| Compound | Symmetry | Functional | Result |
|---|---|---|---|
| MgZnCo4S8 | F-43m, No. 216 | r2SCAN | formation energy -0.71 eV/atom |
| Sc2O2Se | Fddd, No. 70 | r2SCAN | quadrupole coupling size (O) 0.893 MHz; highest NQR line (O) 0.262 MHz; field gradient Vzz (Se) 7.71 ×10²¹ V/m²; field gradient's asymmetry (Se) 0.40 |
| TlZnInCl4 | P2_1/m, No. 11 | r2SCAN+rVV10 | electron mass (along b) 0.45 m_e; electron mass (at 14° from a) 0.54 m_e; electron mass (at 14° from the normal to the ab plane) 0.77 m_e |
| ScNiIn2 | Cmcm | r2SCAN | absorption of a small sphere in water (400 to 700 nm) 15 μm²/μm³; absorption of a small sphere in water (700 to 1350 nm) 5.1 μm²/μm³ |
| Mg5InGa6 | Immm, No. 71 | r2SCAN | plasma frequency 8.38 eV; rms Fermi velocity 12.2 ×10⁵ m/s; resistivity times mean free path 8.95 ×10⁻¹⁶ Ω m²; lowest plasma frequency 7.60 eV; highest plasma frequency 8.77 eV; resistivity times mean free path along best axis 8.19 ×10⁻¹⁶ Ω m² |
| NdPtGa | Pnma, No. 62 | r2SCAN | interband ε2 (0.5 eV) 88; interband ε2 (0.75 eV) 63; interband ε2 (1 eV) 48; interband ε2 (1.25 eV) 31; interband ε2 (1.5 eV) 18; interband ε2 (2 eV) 12 |
| FeNi2Cu | I4/mmm | r2SCAN | interband ε2 (0.5 eV) 42; interband ε2 (0.75 eV) 36; interband ε2 (1 eV) 24; interband ε2 (1.25 eV) 22; interband ε2 (1.5 eV) 24; interband ε2 (2 eV) 32 |
| Sr2Ag2SeSF2 | P4mm, No. 99 | r2SCAN | formation energy -2.27 eV/atom |
| NH4BC4N4 | I4_1/a, No. 88 | r2SCAN+rVV10 shifted to the HSE06 gap | refractive index at long wavelengths 1.58; electronic permittivity 2.50; refractive index at 589 nm 1.60; birefringence at long wavelengths 0.010; birefringence at 589 nm 0.010; Abbe number 49 |
| C5H12MnN2O9 | P-1, No. 2 | HSE06 | sizes of the largest moments within atomic spheres (Mn) 4.31 μB |
| Co3Rh2 | I4/mmm | r2SCAN | nearest neighbours (Co–Co) 2.41 Å; nearest neighbours (Co–Rh) 2.55 Å |
| Au3Sn2Bi2 | C2/m, No. 12 | r2SCAN+rVV10 | elastic constant (C11) 87.9 GPa; elastic constant (C12) 49.5 GPa; elastic constant (C13) 61.9 GPa; elastic constant (C22) 99.5 GPa; elastic constant (C23) 54.9 GPa; elastic constant (C33) 126 GPa |
| Ag9GaAl2 | P4/mmm, No. 123 | r2SCAN | states at the Fermi level per eV per atom of its element (Ag 4d) 0.050; states at the Fermi level per eV per atom of its element (Ga 4s) 0.094; states at the Fermi level per eV per atom of its element (Ga 4p) 0.57; states at the Fermi level per eV per atom of its element (Al 3p) 0.53 |
| Ce2Ta2O7Cl2 | C2/m, No. 12 | r2SCAN+U | mean Bader charge (Ce) 2.18 e; mean Bader charge (Ta) 3.02 e; mean Bader charge (O) -1.27 e; mean Bader charge (Cl) -0.74 e |
| Sc4PTe2Se | P2/m, No. 10 | r2SCAN | reflectance (450 nm) 26 %; reflectance (550 nm) 29 %; reflectance (633 nm) 34 %; reflectance (650 nm) 34 % |
| Sc5MgIr6 | Immm | r2SCAN | elastic constant (C11) 294 GPa; elastic constant (C12) 124 GPa; elastic constant (C13) 110 GPa; elastic constant (C22) 277 GPa; elastic constant (C23) 124 GPa; elastic constant (C33) 294 GPa |
| Ti5Ga6 | Immm, No. 71 | r2SCAN | calculated band gap 0.00 eV |
| K4AuBr3 | Cmmm | HSE06 | calculated band gap 3.77 eV |
| Ru3IrO8 | Immm | r2SCAN | mean field temperature 344 K; Curie Weiss temperature -312 K |
| Mn5Al2SiB2 | P4/mbm, No. 127 | r2SCAN | field gradient Vzz (Al) 0.51 ×10²¹ V/m²; field gradient's asymmetry (Al) 0.38; quadrupole coupling size (Al) 1.80 MHz; highest NQR line (Al) 0.526 MHz; field gradient Vzz (Si) 1.47 ×10²¹ V/m²; field gradient's asymmetry (Si) 0.00 |
| V2RhIr3 | Cmmm, No. 65 | r2SCAN | states at the Fermi level 0.63 per eV per atom |
| YZr | Pbcm, No. 57 | r2SCAN | mean Bader basin volume (Y) 24.7 Å³; mean Bader basin volume (Zr) 32.3 Å³ |
| Rb3Pu(AsO4)2 | C2/m, No. 12 | r2SCAN | sizes of spin moments (with spin-orbit coupling, Pu) 4.26 μB |
| Cu4Au4Zn | I4/mmm | r2SCAN | plasma frequency 7.34 eV; rms Fermi velocity 10.9 ×10⁵ m/s; resistivity times mean free path 10.5 ×10⁻¹⁶ Ω m²; lowest plasma frequency 7.26 eV; highest plasma frequency 7.51 eV; resistivity times mean free path along best axis 9.64 ×10⁻¹⁶ Ω m² |